First-principles data

Formula	Theory	Remark	ΔH_298K of reaction [kJ mol⁻¹]
gas-phase reaction cyclo[CHCHCHCHCHCHCHCH] → cyclo[CCHCHCCHCHCHCH] + H2	RPBE//PBE0-D3(BJ)	not checked against measurements	240.9